Computed values

[PBE] β-TaNO, under uniaxial strain of -2.4% in the [001] direction: electron band mass = 0.86 m₀
[r2SCAN] 2H-SiC, biaxial ε∥ = -0.75%, (0001) plane: wavenumber of the lowest-lying optical phonon at the Brillouin zone centre (negative if imaginary) = 270.6 cm⁻¹
[LDA] PbSnO2 in P4mm: wavenumber of the lowest-lying optical phonon at the Brillouin zone centre (negative if imaginary) = 104.7 cm⁻¹
[HSE06] MnCl2 in C2/m, -1.2% biaxial strain in the (001) plane: maximum local spin moment = 4.496 μB
[r2SCAN] γ-LiAlO2, under biaxial strain of +1.6% in the (001) plane, other dimensions fixed: electron band mass = 0.48 m₀
[PBE] Pb2BiTaO6 in P4/mmm, #123: volume = 15.7 Å3/atom
[PBE+U] Li2MnSeO6 in Pnn2, #34: maximum local spin moment = 3.110 μB
[PBE] NiCu3 in Pmmm, #47, biaxial ε∥ = -1.2%, (001) plane (remark: doubtful): density of states within about 0.2 eV of the Fermi energy = 0.513 states/eV per atom
[r2SCAN] oldhamite (CaS), biaxial ε∥ = +1.5%, (001) plane: orientationally averaged effective hole mass (harmonic average) = 0.533 m₀
[PBE] ordered Mg0.75Zn0.25O in P-43m, #215, biaxial ε∥ = -1%, (001) plane (remark: without LO-TO splitting): highest optical phonon frequency at Γ = 527 cm⁻¹
[PBE] Fe in I4/mmm, #139: a = 2.419 angstrom, lattice constant c = 3.676 angstrom, D_calc = 8.622 g cm⁻³, ⟨dNN⟩ = 2.419 angstrom [observed: Fe (cubic): density 7.87 g/cm³]
[r2SCAN] AuCu3-type YSn3: volume = 25.9 Å3/atom
[r2SCAN+rVV10] Pb3Zr2TiO9 in Amm2, #38: orientationally averaged effective hole mass (harmonic average) = 0.557 m₀
[r2SCAN] AuScTe2 in R3m: density of states within about 0.2 eV of the Fermi energy = 0.383 states/eV per atom, ⟨vF⟩ = 2.369 10⁵ m/s
[MACE-MPA-0 (machine-learned potential)] FePtNi in P3m1, #156, biaxial ε∥ = +0.8%, (11-20) plane: E(ε) − E(0) = 1.748 meV/atom, average in-plane normal stress (+ tensile, − compressive) = 2.638 GPa
[SevenNet-l3i5 (machine-learned potential)] Ag2TaNbO6 in R3, #146: bulk elastic modulus = 128 GPa